r²SCAN gives BaPr2PdO5 (space group P4/mbm) (at 300 K) a lattice thermal conductivity κ<sub>L</sub> in the a direction of 2.8 W/(m·K), a κ<sub>L</sub>,b of 2.8 W/(m·K) and a κ<sub>ph</sub> ∥ c of 2.8 W/(m·K).
r2SCAN+U gives PdCr2O6 (space group Pnnm) (at 300 K) a phonon thermal conductivity of 30 W/(m·K), a monoisotopic lattice thermal conductivity of 30 W/(m·K), a lattice thermal conductivity κ<sub>L</sub> for 100 nm grains of 15 W/(m·K), a lattice component of thermal diffusivity of 10 mm²/s, a constant-volume volumetric heat capacity ρc_v of 2.87 MJ/(m³ K) and a heat-capacity-weighted anharmonic linewidth (% of frequency) of 0.65.
r2SCAN + spin-orbit coupling gives holes in tetragonal tantalum rhodium indium antimonide Ta<sub>2</sub>Rh<sub>2</sub>InSb (space group I-42d) (remark: The undoped crystal's own electrons and holes change the coefficient by 10 μV/K or more up to 10¹⁹ per cm³ at 900 K, and the second set's often at heavier doping and lower temperature too. Those values hang on the gap, and on giving electrons and holes the same relaxation time. HSE06 gives these bands a gap of 1.21 eV) a thermopower at 600 K for a doping level of 1e+18 cm⁻³ of 606 μV K⁻¹, a thermopower at 600 K for a doping level of 1e+19 cm⁻³ of 410 μV K⁻¹, a thermopower at 600 K for a doping level of 1e+20 cm⁻³ of 226 μV K⁻¹ and a thermopower at 600 K for a doping level of 1e+21 cm⁻³ of 104 μV K⁻¹.
r2SCAN + spin-orbit coupling predicts that orthorhombic Ba<sub>4</sub>Te<sub>3</sub>Se (space group Cmmm) has an intrinsic Seebeck coefficient along the a axis at 900 K of -409 μV K⁻¹, an intrinsic S<sub>bb</sub>(900 K) of -392 μV K⁻¹ and an undoped c-axis Seebeck coefficient at 900 K of -373 μV K⁻¹.